Simulation summary

## Mg2Pt9Sb [P4/mmm, tetragonal]
r2SCAN results
N_5d(EF) of Pt in states/(eV·Pt atom): 0.72
N_5s(EF) of Sb in states/(eV·Sb atom): 0.015
N_5p(EF) of Sb in states/(eV·Sb atom): 0.14

## TiPtCuIn [F-43m, cubic]
r2SCAN results
N_3d(EF) of Ti in states/(eV·Ti atom): 0.96
N_5d(EF) of Pt in states/(eV·Pt atom): 0.17
N_3d(EF) of Cu in states/(eV·Cu atom): 0.14
N_5s(EF) of In in states/(eV·In atom): 0.009
N_5p(EF) of In in states/(eV·In atom): 0.19

## Fe6Zn2C [P4/mmm]
r2SCAN results
N_3d(EF) of Fe in states/(eV·Fe atom): 0.70
N_3d(EF) of Zn in states/(eV·Zn atom): 0.015
N_2p(EF) of C in states/(eV·C atom): 0.29

## Ta9Nb2 [C2/m, monoclinic]
r2SCAN results
N_5d(EF) of Ta in states/(eV·Ta atom): 1.06
N_4d(EF) of Nb in states/(eV·Nb atom): 1.05

## BaCu6P4 [I4/mmm, tetragonal]
r2SCAN results
N_5d(EF) of Ba in states/(eV·Ba atom): 0.24
N_3d(EF) of Cu in states/(eV·Cu atom): 0.24
N_3p(EF) of P in states/(eV·P atom): 0.66

## Y3Ni2Ga4 [C2/m, monoclinic]
r2SCAN results
N_4d(EF) of Y in states/(eV·Y atom): 0.49
N_3d(EF) of Ni in states/(eV·Ni atom): 0.42
N_4s(EF) of Ga in states/(eV·Ga atom): 0.016
N_4p(EF) of Ga in states/(eV·Ga atom): 0.33

## Rb2Co2NpS4 [C2/m]
r2SCAN results
N_3d(EF) of Co in states/(eV·Co atom): 0.51
N_6d(EF) of Np in states/(eV·Np atom): 0.093
N_5f(EF) of Np in states/(eV·Np atom): 0.55
N_3p(EF) of S in states/(eV·S atom): 0.057

## Ti7Al [Fm-3m, cubic]
r2SCAN results
N_3d(EF) of Ti in states/(eV·Ti atom): 1.15
N_3p(EF) of Al in states/(eV·Al atom): 0.17

## Sr5Ni2Sb [I4/mcm, tetragonal]
r2SCAN results
N_4d(EF) of Sr in states/(eV·Sr atom): 0.52
N_3d(EF) of Ni in states/(eV·Ni atom): 0.43
N_5s(EF) of Sb in states/(eV·Sb atom): 0.025
N_5p(EF) of Sb in states/(eV·Sb atom): 0.40

## YNi2Cu3 [P6/mmm, hexagonal]
r2SCAN results
N_4d(EF) of Y in states/(eV·Y atom): 0.50
N_3d(EF) of Ni in states/(eV·Ni atom): 0.30
N_3d(EF) of Cu in states/(eV·Cu atom): 0.10

## TaNbNiPt [P4mm, tetragonal]
r2SCAN results
N_5d(EF) of Ta in states/(eV·Ta atom): 0.47
N_4d(EF) of Nb in states/(eV·Nb atom): 0.61
N_3d(EF) of Ni in states/(eV·Ni atom): 0.27
N_5d(EF) of Pt in states/(eV·Pt atom): 0.17

## Sr3Ni [Cmcm, orthorhombic]
r2SCAN+rVV10 results
N_4d(EF) of Sr in states/(eV·Sr atom): 0.46
N_3d(EF) of Ni in states/(eV·Ni atom): 0.21

## Ti12ZnAl3 [P4/mmm, tetragonal]
r2SCAN results
N_3d(EF) of Ti in states/(eV·Ti atom): 1.04
N_3d(EF) of Zn in states/(eV·Zn atom): 0.014
N_3p(EF) of Al in states/(eV·Al atom): 0.15

## LaTiAs [P4/nmm, tetragonal]
r2SCAN results
N_5d(EF) of La in states/(eV·La atom): 0.29
N_4f(EF) of La in states/(eV·La atom): 0.051
N_3d(EF) of Ti in states/(eV·Ti atom): 0.95
N_4s(EF) of As in states/(eV·As atom): 0.004
N_4p(EF) of As in states/(eV·As atom): 0.059

## Nb3Co8Al [P3m1, trigonal]
r2SCAN results
N_4d(EF) of Nb in states/(eV·Nb atom): 0.99
N_3d(EF) of Co in states/(eV·Co atom): 1.13
N_3p(EF) of Al in states/(eV·Al atom): 0.32

## La2Pd3ZnAs4 [P-4m2]
r2SCAN results
N_5d(EF) of La in states/(eV·La atom): 0.33
N_4f(EF) of La in states/(eV·La atom): 0.14
N_4d(EF) of Pd in states/(eV·Pd atom): 0.33
N_3d(EF) of Zn in states/(eV·Zn atom): 0.011
N_4s(EF) of As in states/(eV·As atom): 0.053
N_4p(EF) of As in states/(eV·As atom): 0.39

## Y3Sc2Cu3 [Immm, orthorhombic]
r2SCAN results
N_4d(EF) of Y in states/(eV·Y atom): 0.89
N_3d(EF) of Sc in states/(eV·Sc atom): 1.19
N_3d(EF) of Cu in states/(eV·Cu atom): 0.10

## YCu2Ge2 [P4/nmm, tetragonal]
r2SCAN results
N_4d(EF) of Y in states/(eV·Y atom): 0.52
N_3d(EF) of Cu in states/(eV·Cu atom): 0.14
N_4s(EF) of Ge in states/(eV·Ge atom): 0.050
N_4p(EF) of Ge in states/(eV·Ge atom): 0.37

## SrCu2Zn [R3m, rhombohedral]
r2SCAN results
N_4d(EF) of Sr in states/(eV·Sr atom): 0.56
N_3d(EF) of Cu in states/(eV·Cu atom): 0.083
N_3d(EF) of Zn in states/(eV·Zn atom): 0.008

## V2WTe6 [C2/m, monoclinic]
r2SCAN+rVV10 results
N_3d(EF) of V in states/(eV·V atom): 0.28
N_5d(EF) of W in states/(eV·W atom): 0.28
N_5s(EF) of Te in states/(eV·Te atom): 0.002
N_5p(EF) of Te in states/(eV·Te atom): 0.087

## Ca2Zn3Ge [Fmmm, orthorhombic]
r2SCAN results
N_3d(EF) of Ca in states/(eV·Ca atom): 0.52
N_3d(EF) of Zn in states/(eV·Zn atom): 0.007
N_4s(EF) of Ge in states/(eV·Ge atom): 0.013
N_4p(EF) of Ge in states/(eV·Ge atom): 0.40

## W2Ni6Ru [C2/m, monoclinic]
r2SCAN results
N_5d(EF) of W in states/(eV·W atom): 0.67
N_3d(EF) of Ni in states/(eV·Ni atom): 0.70
N_4d(EF) of Ru in states/(eV·Ru atom): 0.62

## Mn4AuGeN2 [P-6m2]
r2SCAN results
N_3d(EF) of Mn in states/(eV·Mn atom): 0.35
N_5d(EF) of Au in states/(eV·Au atom): 0.081
N_4s(EF) of Ge in states/(eV·Ge atom): 0.028
N_4p(EF) of Ge in states/(eV·Ge atom): 0.17
N_2p(EF) of N in states/(eV·N atom): 0.20

## La2Fe2O7 [Fd-3m, cubic]
r2SCAN+U results
N_5d(EF) of La in states/(eV·La atom): 0.016
N_4f(EF) of La in states/(eV·La atom): 0.007
N_3d(EF) of Fe in states/(eV·Fe atom): 0.17
N_2p(EF) of O in states/(eV·O atom): 0.21